With PBEsol on HSE06 geometries, we obtain for substitutional Mg on the Al site neighboring substitutional Si on the Al site in AlN (charge +1, spin 1/2, about C1 symmetry, nucleus: Mg with 4 N at 1.98 to 2.24 Å, part of the defect, 2.24 Å from the atom with the most spin) a ²⁵Mg NQCC of 16.5 MHz and a Voronoi spin population of the atom of 0.018 electrons. Calculations on substitutional Os on the Mg site in MgO (charge -1, spin 1/2, about D4h symmetry, nucleus: Mg with 6 O at 1.90 to 2.13 Å, 4.33 Å from the atom with the most spin, mean of 2 alike) with DD-PBE0 on HSE06 geometries yield a ²⁵Mg NQCC of -13.0 MHz and a Voronoi spin population of the atom of 0.010 electrons. With DD-PBE0 on HSE06 geometries, we obtain for substitutional In on the Ga site neighboring substitutional Mg on the Ga site in beta-Ga$_{2}$O$_{3}$ (charge 0, spin 1/2, on the Ga site with 6 O at a mean 2.00 Å and the Ga site with 6 O at a mean 2.00 Å, about C1 symmetry, nucleus: Mg with 6 O at 1.97 to 2.16 Å, part of the defect, 2.13 Å from the atom with the most spin) a ²⁵Mg NQCC of 6.88 MHz and a Voronoi spin population of the atom of -0.004 electrons. Calculations on substitutional Mg on the Al site neighboring substitutional N on the O site in α-Al$_{2}$O$_{3}$ (charge +3, spin 1/2, about C1 symmetry, nucleus: Mg with 5 O at 1.89 to 2.16 Å and 1 N at 2.11 Å, part of the defect, 2.11 Å from the atom with the most spin) with HSE06 hybrid DFT yield a ²⁵Mg NQCC of -14.8 MHz, an electric field gradient asymmetry parameter of 0.77, a Voronoi spin population of the atom of 0.006 electrons, a spin-up minus spin-down p occupation in the atom's PAW sphere of 0.001 electrons and a d contribution to the site's PAW-sphere spin magnetisation of 0.002 electrons. With PBEsol on HSE06 geometries, we obtain for a substitutional Ge atom neighboring a substitutional Mg atom in C (Fd$\bar{3}$m, cubic) (charge +1, spin 1/2, about Cs symmetry, nucleus: Mg with 9 C at 1.83 to 2.12 Å and 1 Ge at 2.25 Å, part of the defect, 1.86 Å from the atom with the most spin) a ²⁵Mg NQCC of -11.2 MHz and a Voronoi spin population of the atom of 0.027 electrons. With HSE06 hybrid DFT, we obtain for substitutional Mg on the Si site neighboring the C self-interstitial in 4H-SiC (P6$_{3}$mc, hexagonal) (4H polytype, charge -1, spin 1/2, on the quasi-cubic site of Si, about Cs symmetry, nucleus: Mg with 5 C at 2.05 to 2.22 Å, part of the defect, 2.22 Å from the atom with the most spin) a ²⁵Mg NQCC of 17.1 MHz, an electric field gradient asymmetry parameter of 0.22 and a Voronoi spin population of the atom of 0.001 electrons. With PBEsol on HSE06 geometries, we obtain for Mg on In's site next to Zn on In's site in bixbyite In2O3 (Ia-3) (charge -1, spin 1/2, on the In site with 6 O at a mean 2.18 Å and the In site with 6 O at a mean 2.19 Å, about C1 symmetry, nucleus: Mg with 6 O at 2.10 to 2.18 Å, part of the defect, 2.18 Å from the atom with the most spin) (remark: this charge is never the stable one) a ²⁵Mg NQCC of 5.27 MHz and a Voronoi spin population of the atom of -0.004 electrons. Calculations on Ag on Zn's site next to Mg on Zn's site in wurtzite ZnO (P63mc) (charge +1, spin 1, about C1 symmetry, nucleus: Mg with 4 O at 1.93 to 1.96 Å, part of the defect, 3.35 Å from the atom with the most spin) with DD-PBE0 on HSE06 geometries yield a ²⁵Mg NQCC of -2.89 MHz and a Voronoi spin population of the atom of -0.002 electrons. Calculations on Be on B's site next to Mg on B's site in BN (F-43m) (charge -1, spin 1/2, about Cs symmetry, nucleus: Mg with 4 N at 1.82 to 1.85 Å, part of the defect, 1.85 Å from the atom with the most spin) with PBEsol on HSE06 geometries yield a ²⁵Mg NQCC of 10.5 MHz and a Voronoi spin population of the atom of 0.029 electrons. Calculations on substitutional F on the O site neighboring substitutional Mg on the Hf site in monoclinic HfO$_{2}$ (P2$_{1}$/c, monoclinic) (charge 0, spin 1/2, on the O site with 3 Hf at a mean 2.08 Å, about C1 symmetry, nucleus: Mg with 1 F at 2.07 Å and 6 O at 2.13 to 2.40 Å, part of the defect, 2.17 Å from the atom with the most spin) with DD-PBE0 on HSE06 geometries (remark: this charge is never the stable one) yield a ²⁵Mg NQCC of -4.82 MHz and a Voronoi spin population of the atom of -0.003 electrons. With PBEsol on HSE06 geometries, we obtain for Hf on Si's site next to Mg on Si's site in α-quartz SiO2 (P3221) (charge -1, spin 1/2, about C1 symmetry, nucleus: Mg with 4 O at 1.83 to 2.03 Å, part of the defect, 2.03 Å from the atom with the most spin) (remark: HSE06, which gave the structure, may spread the hole too far) a ²⁵Mg NQCC of -20.4 MHz and a Voronoi spin population of the atom of -0.005 electrons.